Calculated properties

| compound | symmetry | functional | E$_{form}$ [eV/atom] |
|---|---|---|---|
| BeAg₂SiSe₄ | I4̄2m, #121 | revTPSS | -0.3 |